DFT results

Crystal	Case	Method	Remark	Result
bare rutile TiO2(110)	ordered monolayer of the carboxylic acid C7H6O2 (R-COOH → RCOO* + H*, R = phenyl, H* on a surface anion), 3.49 molecules per nm², 2 per cell	r²SCAN+rVV10 on rev-vdW-DF2 geometries	not checked against measurements; sensitive to the slab's thickness	reaction energy per molecule relative to the uncoated surface and gas-phase molecules (negative = favorable) -2.05 eV
P-4m2 phase of Si₃Ge with tin substituted for 0.521% of its silicon atoms (1.9×10²⁰ dopants per cm³)	long-range-ordered alloy, q = 0 dopant with periodic images, nearest neighbors 2 Si and 2 Ge, r2SCAN lattice of the undoped host, site point group mm2, no SOC	LAK on r²SCAN geometries	not checked against measurements; another form is close in energy, and other methods may prefer it	doping-induced valence band edge shift (aligned at the host cores) 0.010 eV; spectral weight P_Km(k) of the valence band edge state 99 %; proportion of the VBM wavefunction residing on Sn 1.2 %; energy shift of the bottom of the conduction band on doping, with the cores of the host atoms lined up -0.001 eV; Bloch character retained by the conduction band edge 100 %; CBM weight on Sn 0.5 %
a 6-atom Zn cluster on monolayer 1T-PtSe2	lowest form found, unreacted with the surface	HSE06+D3(BJ)//r²SCAN+rVV10	the same calculation in r2SCAN+rVV10 missed its lab check; a larger cell may hold a lower, longer shape; the program warned about an electronic state; the flat form isn't level	average adatom–adatom binding energy per atom of the cluster, isolated-adatom reference (positive = attractive) 0.34 eV; average binding energy per atom of the supported cluster, free-atom reference (positive = bound) 0.66 eV; binding energy relative to separate adsorbed clusters of 4 and 2 atoms (positive if bound) 0.70 eV
polar orthorhombic (Pca21) Hf0.5Zr0.5O2 with Sr on 3.12% of the cation sites and compensating vacancies on 1.56% of the O sites	(111) film at -1% biaxial strain, one quasi-random Zr16Hf15SrO63 cell, uniform polarization reversal with oxygen crossing the cation planes, through Pbcm	HSE06 on r²SCAN+rVV10 geometries	-	calculated bandgap energy (at the transition state) 5.02 eV